Calculated properties

We ran PET-OMAD-S (machine-learned potential) on Ta2ZrN3 (P-62m) and found that its V/N is 11.6 A^3/atom.

When the (100) face of ordered NiGe0.5Si0.5 (Pmn2_1) (thickness t = 5.0 Å) is calculated with GGA-PBEsol, the WF is 4.63 eV.

When a thin (100)-oriented layer of indium bismuthide (InBi) (thickness t ≈ 12 Å) is calculated with DFT-LDA (remark: doubtful), the density of states within about 0.2 eV of the Fermi energy is 0.564 states/eV per atom.

When a sheet of HfSn4S10 (C2/m) (1 layer) is calculated with HSE (remark: doubtful: the k-mesh, or the interpolation on it, may be too coarse), the E_vac − E_VBM is 7.39 eV.